Simulation summary

Pb4 S2 Se1 Te1 in Cm, no. 8
functional: TPSSh
computed smallest direct gap: 1.602 eV

Ce2 N2 Te1 in P-3m1, no. 164
functional: hybrid DFT (HSE06)
computed smallest direct gap: 1.075 eV

Br6 Mo1 Na2 in R-3, no. 148
functional: rVV10
lowest zone-center optical phonon frequency (negative if imaginary): 31.72 cm⁻¹

Ga4NP2As in Cm
functional: MACE-MPA-0 (machine-learned potential)
volume per atom: 18.9 Å^3/atom

Al6 Fe4 Ir1 Ru1 in I4/mmm, no. 139
functional: DFT (r2SCAN)
remark: doubtful
incompressibility: 154 GPa

Ga2 N4 Si1 Zn1 in Pmm2, no. 25
functional: HSE12
computed band gap E_g: 2.84 eV

C1 N1 V2 W4 in P-3m1, no. 164
functional: DFT (r2SCAN)
density: 13.83 g/cm³
mean NN distance: 2.275 angstrom
a: 2.966 angstrom
unit-cell parameter c: 13.61 angstrom
W-site bond length averaged over the 3 nearest neighbours: 2.125 angstrom

O4 Sc1 Ta1 in C2/c, no. 15, -2.4% biaxial strain in the (001) plane
functional: DFT-PBEsol
volume per atom: 10.6 Å^3/atom